DFT-PBE gives the neutral point defect V_Mo in a sheet of MoS2 (36-atom supercell, S-rich conditions) a formation energy of 4.47 eV.
HSE06@PBE predicts that the (100) facet of Al3As2Bi (I-4m2) (10.4 Å thin film) has a calculated band gap of 0.65 eV.
DFT-PBE gives a neutral Nb-on-Mo antisite in NbMoS4 (P-6m2) (24-atom cell) (remark: doubtful) a density of states within about 0.4 eV of the Fermi level of 0.486 states/eV per atom.
DFT-PBEsol predicts that InGe2NbO8 (I-4m2) has a volume of 11.4 Å³/atom.
DFT-PBE predicts that the (110) facet of AlCrMo (I4mm) (6.5 Å thin film) (remark: doubtful) has a calculated band gap of 0.00 eV.
PBE0@PBE predicts that the neutral point defect Al_Ga (site 2 of 2) in GaAlN2 (P3m1) (32 atoms per supercell) has a calculated widest gap near the Fermi level of 4.947 eV and a calculated gap between filled and empty levels of 4.947 eV.
DFT-PBEsol gives AuHf2 (I4/mmm) a formation energy of -0.46 eV/atom.
LAK gives GaAl3Sb4 (P-43m) an energy of mixing from GaSb and AlSb in the F-43m structure of 1.794 meV/atom.
hybrid DFT (HSE06) predicts that the (100) facet of GeSc2SeTe3 (Imm2) (14.5 Å thin film) has an electron affinity of 3.86 eV.
AM05 gives the point defect Zr_Hf in o-HfO2 (Pca21) (1/8 substitution) a calculated widest gap near the Fermi level of 4.096 eV and a calculated gap between filled and empty levels of 4.096 eV. As measured, HfO2 (phase not stated) has a band gap of 5.6 eV (approximate, gate dielectric).
SCAN predicts that the point defect O_N (next to 3 Hf and 3 Zr) in Zr2Hf2CN3 (R3m) (1/12 substitution) (remark: doubtful: it includes the strain energy of another functional's geometry) has a substitution energy of -1.28 eV.
hybrid DFT (HSE06) predicts that the (10-11) facet of BiLi3 (P63/mmc) (11.2 Å thin film) has a calculated smallest direct gap of 1.131 eV.
DFT-PBE gives AuKO2 (P21/c) a bulk modulus of 62 GPa.
WC predicts that Re (P63/mmc) has a density of states within about 0.2 eV of the Fermi level of 0.711 states/eV per atom and a mean Fermi velocity of 5.398 10⁵ m/s.
PBE+D3(BJ) predicts that the neutral point defect V_As (next to 1 Ga and 3 In) in GaInAsSb (P3m1) (32 atoms per supercell) (remark: doubtful: the moment doesn't fit the electron count, so bands are partly filled on this k-mesh) has a net spin moment of the cell of 0.554 μB and a largest spin moment on one atom of 0.103 μB.
DFT-PBE gives the neutral point defect Co_W in χ-Co3W (24 atoms per supercell) a density of states within about 0.4 eV of the Fermi level of 0.912 states/eV per atom, a spin polarisation near the Fermi level of -17.04 %, a net spin moment of the cell of 12.37 μB and a largest spin moment on one atom of 1.966 μB.
PET-OMat-S (machine-learned potential) predicts that AgCoGe2 (Pmc21) has a volume of 16.0 Å³/atom.
MACE-MPA-0+D3(BJ) (machine-learned potential) gives CdMg5SeTe5 (Cm) a formation energy of -0.79 eV/atom.
PBEsol+D3(BJ) gives a sheet of Sb2Te3 (R-3m) (number of layers: 3) an ionization potential of 4.64 eV.
rVV10 gives the neutral point defect V_Si (site 1 of 5) in SnSi13 (R3) (42 atoms per supercell) (remark: doubtful) a net spin moment of the cell of 0.090 μB.
B3LYP predicts that Li4H4SeSO10 (P1) (remark: doubtful: it includes the strain energy of another functional's geometry) has an energy of mixing from Li2H2SeO5 and Li2H2SO5 in the P21 structure of 1.292 meV/atom.
DFT-PBEsol gives HfMoWTiO8 (Pm) a magnetic moment of 0.14 μB/atom.
DFT-PBEsol gives the (100) facet of PtZrSi2 (Pmn21) (8.1 Å thin film) a density of states within about 0.2 eV of the Fermi level of 0.381 states/eV per atom.
rVV10 predicts that FeMnPBr (Pmm2) has a formation energy of -0.11 eV/atom.
LDA+U gives the (11-20) facet of ZnMnOTe (P3m1) (5.9 Å thin film) a largest spin moment on one atom of 4.488 μB.
PBE0@PBE gives the (10-10) facet of Zn2SSe (P63mc) (6.7 Å thin film) an ionization potential of 6.68 eV.
rVV10 predicts that α-SnS (Pnma) (under +2.4% of biaxial strain in the (100) plane) has a calculated widest gap near the Fermi level of 1.126 eV and a calculated gap between filled and empty levels of 1.126 eV. In the lab, unstrained SnS (orthorhombic, Pnma) shows a band gap of 1.08 eV (single crystal, 300 K, indirect, optical absorption).
PET-MAD-S 1.6 (machine-learned potential) predicts that ZrTi5N6 (C2/m) has a formation energy of -1.96 eV/atom.
PET-OMat-S (machine-learned potential) gives the point defect C_N (site 2 of 2) in Al5ScN6 (C2/m) (1/18 substitution) a substitution energy of 3.78 eV.
PBE+D3(BJ) predicts that the point defect Bi_Sn in SnHf2Te6 (P-3m1) (1/4 substitution) has a substitution energy of 0.33 eV.
DFT-PBEsol gives a neutral Si vacancy (next to 1 Mo, 6 Si, 4 Ti and 1 W) in Ti2WMoSi4 (Pmm2) (32-atom cell, from the pure elements) a formation energy of 2.40 eV.
PBE+D3(BJ) predicts that the neutral point defect V_Se (site 3 of 3) in Mo3WSe3S3Te2 (Pm) (24 atoms per supercell) has a mean outward shift of the defect site's first shell of neighbours of -0.033 Å and a largest shift of a host atom of 0.046 Å.